* NaNpCO5 (Pmn2_1), neutral O self-interstitial (O(i)), 32-atom supercell: PBEsol total magnetic moment per cell 6 Bohr magnetons, maximum site-projected spin moment 1.308 Bohr magnetons
* In3Ga4P3As4 (R3m), neutral vacancy on the In sublattice (VIn) (next to 4 P), 42-atom supercell: PBEsol (remark: doubtful: it relaxed to a cell whose proportions differ from the given one's by over 8%) total magnetic moment per cell 0.556 Bohr magnetons, maximum site-projected spin moment 0.105 Bohr magnetons